{"formula": "3R-MoTe₂", "case": "nanosheet, 2 layers", "xc": "DFT (LDA)", "cleavage energy [J m-2]": 0.22}
{"formula": "CrPI", "sg": "R3m", "case": "sheet, 1 layer", "xc": "rev-vdW-DF2", "cleavage energy [J m-2]": 0.44}